Computed values

- reaction Rh(hfac)(CO)2* → Rh(CF3C(O)CC(CF3)O)(CO)2* + H* on Rh(211) precovered with 1.1 hfac per nm², 1.78 nm² cell, hfac: hexafluoroacetylacetonate: r2SCAN+rVV10//rev-vdW-DF2 (remark: the same calculation in rev-vdW-DF2 missed its lab check on clean surfaces' barriers; a lower path, on which other bonds change too, may exist; the slab's lower magnetic state isn't used; it binds differently on the clean surface) transition-state energy relative to that on the clean surface, both referenced to the gas phase 0.92 eV
- bare Cu(111), surface Cu atom (bonded to 9 Cu, and to Br of the adsorbate; level with the adsorbate-free surface's top heavy atom; one of 3 alike) beside reacted SiH2Br2 (split into BrH2Si (on Cu) and Br (on Cu)), coverage 1.14 per nm²: r2SCAN ΔSCF on r2SCAN+rVV10 geometries (remark: its lab check passed, but had no case like this; other products may be lower) Cu 2p3/2 BE (vs. E_F, one-point calibration to experiment) 932.59 eV, ΔBE(Cu 2p3/2) vs. the substrate peak -0.21 eV, initial-state component of the Cu 2p3/2 binding energy shift with respect to the substrate line -0.32 eV, Cu 2p3/2 core-level shift from the substrate line (final-state part only) 0.11 eV
- H-terminated Si(111) (apart from the reaction site), band of the bend of SiH bonded to three Si (2 modes per cell) at the reacting site after the step Si2H6(g) → Si2H5* + H* (at two neighbouring top atoms (bare Si and bare Si)), 1.2 nm² cell: rev-vdW-DF2 (remark: not checked against measurements; the product may have lower forms) per-cell infrared absorption intensity for light polarized normal to the surface 0.3 km/mol
- Pca2₁ ZrO2 with Ba on 3.12% and Ta on 6.25% of the cation sites, stress-free, one quasi-random Zr29Ta2BaO64 cell, uniform polarization reversal through the tetragonal structure: r2SCAN+rVV10 volume per cation at the transition state 34.41 Å³, computed E_g (at the transition state) 4.13 eV
- reaction AlCpCl* → Al(Cp)* + Cl* on Al-terminated Ni2Al3(10-11): harmonic transition-state theory on rev-vdW-DF2 (remark: this method missed its lab check on barriers; the saddle has no imaginary mode on a rigid slab; the saddle is mainly another motion than the bond's breaking) log₁₀ of the forward rate constant k_f (s⁻¹) at 200 °C 11.2, log₁₀ of the forward rate constant k_f (s⁻¹) at 300 °C 11.7, log₁₀ of the forward rate constant k_f (s⁻¹) at 400 °C 12.1, log10 of the reverse rate constant in s⁻¹ at 300 °C, per site at unit coverages 8.9
- amorphous 1:3:6 indium-gallium-zinc oxide, In atom (bonded to 5 O; 2.86 Å from the defect) at an O vacancy (charge +2; the missing O was bonded to 3 In and 1 Zn; nearest metals Zn at 2.4 Å, In at 2.4 Å, In at 2.5 Å, In at 2.7 Å and In at 2.9 Å): LAK on r2SCAN geometries (remark: such values missed their lab check, which had only other elements; a learned potential made the glass; includes a lasting rearrangement of the glass) ¹¹⁵In quadrupolar coupling constant C_Q 89 MHz
- thermal ALD of Ir on Ir(211) from Ir(C2H4)2(acac), then HCOOH, doses: 10 Pa for 2 s then 100 Pa for 10 s, with 5 s purges, acac: acetylacetonate: a mean-field microkinetic model on optB88-vdW//rev-vdW-DF2 (worse than guessing on published processes) (remark: this model missed its lab check; every site acts as a step edge in the model; the model has no sink for the precursor's carbon, so any that stays limits growth; self-limited growth) net GPC (Ir, 400 °C) 2.2 atoms/nm²
- bare Ni(111) surface, C atom (in C2H5; bonded to 3 H and C) of the adsorbed product of the step ZnEt2 → ZnEt* + Et*, coverage 1.20 per nm²: RPBE ΔSCF on r2SCAN+rVV10 geometries (remark: its lab check passed, but had no case like this; the product may have lower forms) C 1s BE (vs. E_F, one-point calibration to experiment) 284.34 eV
- wurtzite AlN in P63mc, Sb on N's site, charge +1, spin 1/2, about C3v symmetry, nucleus: Al with 4 N at 1.87 to 2.12 Å, 1 Sb at 2.55 Å and 3 Al at 2.61 Å, 2.55 Å from the atom with the most spin: PBEsol on HSE06 geometries (remark: the isotropic part lacks core polarization) a_iso(²⁷Al) -9.40 MHz, ²⁷Al dipolar hyperfine coupling b (A_∥ = a_iso + 2b) 7.51 MHz
- reactant complex (RC) for the ligand-exchange reaction InH2Cl + BH3 → InH3 + BH2Cl in the gas phase, singlet: ωB97X-D3(BJ) entropy difference ΔS vs. free reactants (298 K, 1 bar) -135.1 J/(mol K), additional inter-reactant In–B bond distance 2.35 Å, In-B Mayer bond order (extra bond between the reactants) 0.38, additional inter-reactant H–B bond distance 1.29 Å, H-B Mayer bond order (extra bond between the reactants) 0.61, net charge of the first reactant fragment from Hirshfeld population analysis 0.24 e
- parallel heterobilayer of MgBr2 on ZrSe2 with AbC AbC stacking, sites lettered from the bottom, anions in capitals, strained to a common lattice: r2SCAN+rVV10 (remark: not checked against measurements) valence band edge E_v at the zone centre relative to the vacuum above the top surface -5.908 eV, layer 1 character of the valence-band maximum (bottom layer = 1) 100 %, layer 2 character of the valence-band maximum (bottom layer = 1) 0.00 %, conduction band edge at M with respect to the vacuum level above the slab -5.035 eV, CBM weight on layer 1 from the bottom 100 %, CBM weight on layer 2 from the bottom 0.00 %
- NF3 adsorbed on amorphous HfO2 with 6.7 F per nm², coverage 0.84 per nm², reacted: split into NO (with O from the surface, unbound) and 3 × F (on Hf), 3 F-N bonds opened: ωB97M-V//r2SCAN+rVV10 (remark: not checked against measurements; one small patch, and a learned potential made the glass; the surface is metastable, as it has a lower form; other products may be lower) reactive adsorption energy from the gas (negative if exothermic) -5.09 eV
- zinc-blende InP, nearest-neighbor P_In–C_P pair, charge +1, C3v symmetry, local vibrational mode: the 7th highest of 8 found about its light atoms, in a phonon gap: r2SCAN (remark: further local modes may be missing) mode kinetic energy fraction on the defect P 0.24, mode kinetic energy fraction on the largest contributor of the 3 P neighbors 2.33 Å from the defect's P 0.24, E_kin(atom)/E_kin(mode) for P at 2.33 Å from the defect P (rank 2 of 3 such atoms, largest share first) 0.14, KE_atom/KE_mode for P at 2.33 Å from the defect P (rank 3 of 3 such atoms, largest share first) 0.11, mode kinetic energy fraction on the defect C 0.07, proportion of the vibrational mode's kinetic energy carried by an In neighbour 2.38 Å away from the C of the defect (greater share of 2 such neighbours) 0.04
- α-quartz GeO2 in P3121, nearest-neighbor H_i–N_O pair, in its lowest form at each charge: DD-r2SCAN (remark: not checked against measurements) Ω_rel at q = 0 4.5 Å³, formation energy sensitivity to equibiaxial tensile strain in the (001) plane for the defect with charge 0, ∂E_form/∂ε -17 meV/%, dE_f/dε for uniaxial stress ∥ [100] (ε > 0 in tension, q = 0, min. over orientations) -24 meV/%, strain derivative of the defect formation energy for uniaxial stress along [100] (tensile strain positive), charge state 0, maximum over defect orientations 3 meV/%
- acid hydrolysis of the Hf–N bond by aqueous H3O⁺ in the HfF3-NHHf(OH)3 cluster model of an oxidized hafnium nitride surface, 3 further explicit waters, etchant at 1 mol/L, hydrolysis: ωB97M-V/C-PCM//B3LYP-D4 (remark: this method missed its lab check; includes the metal's uptake of water; the metal may hold too few waters; forms with a further bridge, which can be much lower, were left out) ΔG_RC relative to isolated reactants (T = 25 °C) -262.6 kJ mol⁻¹, free energy barrier to Hf–N bond breaking measured from the isolated reactants at 25 °C -179.0 kJ mol⁻¹, free energy of the product complex with respect to the isolated reactants at 25 °C -288.3 kJ mol⁻¹
- fourth transition state in the aqueous cleavage of the Ti-O bond of Ti(OH)2F-OTi(OH)3 (a cluster model of TiO2) by H2O2 (keeping its O-O bond), 3 further explicit waters, etchant at 1 mol/L, a path on which the metal first binds the new group; at this point: Ti-O breaks: B3LYP-D4/C-PCM Ti–O distance to the leaving group 2.832 Å, imaginary frequency magnitude 82 1/cm
- wurtzite GaN in P63mc, Ru_Ga defect, charge -1, spin 2, about Cs symmetry, nucleus: N with 3 Ga at 1.90 Å and 1 Ru at 2.13 Å, 2.13 Å from the atom with the most spin: DD-PBE0 on HSE06 geometries (remark: the ground state is unsure) a_iso(¹⁴N) 3.87 MHz, ¹⁴N dipolar HFCC A_dip (A∥ = A_iso + 2A_dip) 0.67 MHz, C_Q(¹⁴N) -0.95 MHz, net spin within the atom's Voronoi cell 0.161 electrons
- amorphous InGaZnO4 with 6.9 OH/nm², band of the antisymmetric deformation of CH3 bonded to C (2 modes per cell) at the reacting site before the step O-H* + O-ZnEt* → (O)2Zn* + C2H6 (earlier: ZnEt2 binds at O-H and loses Et as C2H6), 1.2 nm² cell: PBEsol (remark: not checked against measurements; one small patch, and a learned potential made the glass) per-cell infrared absorption intensity for light polarized normal to the surface 2.3 km/mol
- acetylacetone (enol) adsorbed on bare amorphous Al2O3, coverage 0.90 per nm², intact: r2SCAN+rVV10 (remark: one small patch, and a learned potential made the glass; at best metastable, as a reacted form is lower in r2SCAN+rVV10) Bader charge on the adsorbate (net, positive for electron loss) -0.31 e, vacuum level shift upon adsorption -0.88 eV
- fcc rhodium(111) electrodes sandwiching roughly 10 Å of melt-quenched W2N, the lowest in energy of 3 small samples, listed from the bottom up, close-packed rows parallel, the two leads aligned: r2SCAN (remark: a learned potential made the glass) Bader charge per area on the lower Rh (positive = electron loss) -3.9 e/nm², net Bader charge of the W2N normalised by interface area 7.9 e/nm², Q_Bader/A of the upper Rh -4.1 e/nm²
- ordered Hf0.5Zr0.5O2 in Pc, nearest-neighbor W_Hf–C_O pair, polar orthorhombic phase, Hf and Zr in alternate (001) planes, charge 0, at a 3-fold site of O, C1 symmetry: r2SCAN C–W bond length at the defect 1.781 Å, net spin magnetic moment 0 μ_B
- monoclinic ZrO2 in P21/c, Ca on Zr's site next to interstitial H, charge 0, spin 1/2, about C1 symmetry, nucleus: Zr with 7 O at 2.09 to 2.17 Å, 2.09 Å from the atom with the most spin: r2SCAN on HSE06 geometries (remark: this charge is never the stable one; the isotropic part is numerically unsure by about 3 MHz; the isotropic part lacks core polarization; in a test radical the isotropic part was over 25% off the all-electron value) a_iso(⁹¹Zr) 12.2 MHz
- gas-phase dissociative ionization e⁻ + PtCl2(cod) → PtCl2⁺ + cod + 2 e⁻, cod: 1,5-cyclooctadiene: B2GP-PLYP-D3(BJ)//ωB97X-D3(BJ) (remark: not checked against measurements) thermodynamic threshold (T = 0 K) 14.19 eV
- oxidative addition reaction RhH(CO)3 + SiHCl3 → RhH2(SiCl3)(CO)3 in the gas phase: ωB97M-V//ωB97X-D3(BJ) (remark: this method missed its lab check on activation energies) H(TS) − H(separated reactants) at 298 K on the singlet (S = 0) surface -11.5 kJ mol⁻¹